Computed values

a germanium vacancy (V_Ge) near the interface of SiO₂ with (001)-oriented Si₀.₇₅Ge₀.₂₅ biaxially strained to match silicon (2.1 Å from interface 1 on the Si₀.₇₅Ge₀.₂₅ side, at a site with 1 Ge and 3 Si nearest neighbours) was studied in TASK (remark: one site in one model; a metastable level in HSE06; a lower state of another sort isn't counted; the same calculation in HSE06 missed its lab check), where its transition level above valence band of Si0.75Ge0.25 (-1/-2) equals 0.62 eV.
a vacant Si site near the interface between a pseudomorphic Si₀.₇₅Ge₀.₂₅ layer and its Si(001) substrate (0.7 Å from interface 1 on the Si₀.₇₅Ge₀.₂₅ side, at a site with 1 Ge and 3 Si nearest neighbours) was studied in HISS (remark: one site in one model; one charge is only metastable; the same calculation in HSE06 missed its lab check), where its transition level above valence band of Si0.75Ge0.25 (+2/+1) equals -0.14 eV.
P on Si's site with added H near the interface of HfO2/SiO2 on Si0.75Ge0.25(001) strained to Si (interface 1 (upper (001) face of Si₀.₇₅Ge₀.₂₅ under SiO₂), 3.1 Å into Si₀.₇₅Ge₀.₂₅) was studied in HISS (remark: one site in one model; a metastable level in HSE06; the passivant doesn't stay bonded at the defect; its depth differs with its charge; the same calculation in HSE06 missed its lab check), where its transition level above valence band of Si0.75Ge0.25 (+2/+1) equals 0.28 eV.